DFT results

formula & space group & case & functional & remark & result \\
\hline
orthorhombic Y$_{6}$Ir$_{3}$CoNi$_{2}$Zn$_{3}$ & #44 & under uniaxial strain of -2.25% in the [001] direction & DFT (LDA) & - & density of states within about 0.4 eV of the Fermi level 0.689 states/eV per atom \\
tetragonal La$_{2}$CoPt$_{3}$Ge$_{4}$ & #115 & FM ordering & optB86b-vdW & - & density of states within about 0.4 eV of the Fermi level 0.548 states/eV per atom; spin polarisation near the Fermi level -1.71 %; largest spin moment on one atom 0.973 μB \\
Ti5NbNi6 & Immm & - & hybrid DFT (HSE06) & - & density of states within about 0.4 eV of the Fermi level 0.627 states/eV per atom \\
cubic MgScCuZn & #215 & - & hybrid DFT (HSE06) & - & density of states within about 0.4 eV of the Fermi level 0.386 states/eV per atom \\
tetragonal CaCu$_{4}$As$_{2}$ & #136 & - & rev-vdW-DF2 & - & density of states within about 0.4 eV of the Fermi level 0.236 states/eV per atom \\
monoclinic La$_{8}$Al$_{2}$Sb$_{2}$SeS$_{3}$ & #12 & - & hybrid DFT (HSE06) & - & density of states within about 0.4 eV of the Fermi level 0.380 states/eV per atom \\
trigonal NbMo$_{3}$SSe$_{7}$ & #156 & (0001)-plane biaxial strain: +1.6%, cell clamped out of plane & rVV10 & - & density of states within about 0.4 eV of the Fermi level 0.252 states/eV per atom; energy relative to the unstrained cell 6.642 meV/atom; mean in-plane stress, positive in tension 3.015 GPa \\
orthorhombic Y$_{3}$Co$_{3}$Sn & #63 & - & DFT (LDA) & - & density of states within about 0.4 eV of the Fermi level 1.022 states/eV per atom; spin polarisation near the Fermi level -17.23 %; largest spin moment on one atom 0.828 μB \\
triclinic C$_{20}$H$_{16}$Br$_{4}$FeS$_{8}$Se$_{8}$ & #2 & (010)-plane biaxial strain: -2.4% & DFT (LDA) & - & density of states within about 0.4 eV of the Fermi level 0.117 states/eV per atom; spin polarisation near the Fermi level -41.38 %; largest spin moment on one atom 3.482 μB \\
NiPdZn10 & Imm2 & +2.25% uniaxial strain along [010], other dimensions held & hybrid DFT (HSE06) & - & density of states within about 0.4 eV of the Fermi level 0.243 states/eV per atom; energy relative to the unstrained cell 3.862 meV/atom; uniaxial stress, positive in tension 3.813 GPa \\
InGaAl3O8 & Cm & - & DFT (PBEsol) & doubtful: the average over energy may be far from the value at the Fermi level itself, and can even change the other way & density of states within about 0.4 eV of the Fermi level 0.417 states/eV per atom \\
monoclinic TaAlSi & #11 & (010)-plane biaxial strain: +1.5% & DFT (r2SCAN) & - & density of states within about 0.4 eV of the Fermi level 0.345 states/eV per atom; energy relative to the unstrained cell 4.538 meV/atom; mean in-plane stress, positive in tension 3.242 GPa \\
tetragonal CrAu$_{6}$In & #123 & ferromagnetic (100) planes stacked antiferromagnetically & r²SCAN-L & - & density of states within about 0.4 eV of the Fermi level 0.406 states/eV per atom; largest spin moment on one atom 3.854 μB \\
trigonal CoPdAu$_{2}$In & #156 & under uniaxial strain of +1% in the [0001] direction & HISS & - & density of states within about 0.4 eV of the Fermi level 0.326 states/eV per atom; largest spin moment on one atom 2.057 μB; energy relative to the unstrained cell 0.884 meV/atom; uniaxial stress, positive in tension 1.341 GPa \\
B2 MnNi & Pm-3m & - & DFT (PBEsol) & doubtful: the cell's symmetry or starting geometry may have kept it from a lower structure & density of states within about 0.4 eV of the Fermi level 0.902 states/eV per atom; largest spin moment on one atom 3.235 μB; magnetocrystalline anisotropy (positive for an easy axis) 0.000 meV/atom; magnetocrystalline anisotropy per volume (positive for an easy axis) 0.000 MJ/m³; orbital moment of the most magnetic element 0.014 μB \\
triclinic NiTa$_{2}$H$_{12}$ & #2 & - & rVV10 & - & density of states within about 0.4 eV of the Fermi level 0.187 states/eV per atom; shear modulus (Hill average) 44.69 GPa; Young's modulus (Hill average) 114.7 GPa; Poisson's ratio (Hill average) 0.283; longitudinal speed of sound in a polycrystal 4.485 km/s; transverse speed of sound in a polycrystal 2.468 km/s \\
trigonal Hf$_{4}$SnSe$_{8}$Te$_{2}$ & #156 & - & TM & - & density of states within about 0.4 eV of the Fermi level 0.151 states/eV per atom \\
MoV3S6Se2 & C2/m & - & DFT (r2SCAN) & - & density of states within about 0.4 eV of the Fermi level 0.719 states/eV per atom \\
orthorhombic Fe$_{5}$Ge$_{2}$ & #72 & (001)-plane biaxial strain: +1% & hybrid DFT (HSE06) & - & density of states within about 0.4 eV of the Fermi level 0.362 states/eV per atom; spin polarisation near the Fermi level -31.66 %; largest spin moment on one atom 2.942 μB \\
monoclinic CoAg$_{4}$Al$_{3}$ & #6 & using the CoAg$_{4}$Cu$_{3}$ cell parameters & hybrid DFT (HSE06) & - & density of states within about 0.4 eV of the Fermi level 0.259 states/eV per atom; largest spin moment on one atom 1.682 μB \\
orthorhombic AgAuAl & #63 & - & DFT (LDA) & - & density of states within about 0.4 eV of the Fermi level 0.242 states/eV per atom \\
trigonal TaWSSe$_{3}$ & #164 & pressurized to 2 GPa & rev-vdW-DF2 & - & density of states within about 0.4 eV of the Fermi level 0.336 states/eV per atom \\
rhombohedral Mg$_{2}$ScPd$_{9}$ & #166 & pressurized to 12 GPa & DFT (PBEsol) & - & density of states within about 0.4 eV of the Fermi level 0.612 states/eV per atom \\
trigonal W$_{2}$MoTiTe$_{8}$ & #156 & - & rev-vdW-DF2 & - & density of states within about 0.4 eV of the Fermi level 0.329 states/eV per atom \\